{"compound": "Ca2ZrIr4Ga3", "space_group": "P-4m2", "method": "r²SCAN", "mean imaginary part of the interband dielectric function from 800 to 2500 nm": 26}